Calculated properties

When the TiN/o-Hf<sub>0.5</sub>Zr<sub>0.5</sub>O<sub>2</sub>/TiN stack in short circuit ((001)-oriented Pca2_1 film, Ti-terminated (111) electrodes) (8 cation planes thick, ordered alloy, rock-salt TiN strained to fit the film, abrupt single-domain model, polarization counted from cubic fluorite, with V in place of all the outermost cations and 1/2 O added for each outermost cation at its top interface, polarized toward the top interface, at the interface that the polarization points away from) is calculated with r2SCAN+rVV10 (remark: not checked against measurements), the interface distance d from the film's terminal cations to the electrode's first atomic layer is 2.80 Å, the corrugation of the electrode plane nearest the film is 0.15 Å, the Bader charge summed over the near half of the electrode, per interface area is 6.18 e/nm², the mean O Bader charge (outermost O sites of the film) is -1.40 e and the maximum protrusion of film oxygen beyond the film's outermost cations is 1.70 Å.